Calculated properties

compound  case  functional  remark  result
SiMe3Cl adsorbed on amorphous SiO2 with 4.1 Si-CH3 per nm²  coverage 0.69 per nm², intact  r2SCAN+rVV10  not checked against measurements; one small patch, and a learned potential made the glass  E_ads (negative for stable adsorption) -0.44 eV
atomic F adsorbed on bare anatase TiO2(101)  coverage 0.86 per nm²  RPBE-D3//r2SCAN+rVV10  not checked against measurements  E_ads (negative for stable adsorption) -1.77 eV; adsorption energy per half F2 molecule consumed, free F2 as reference -0.79 eV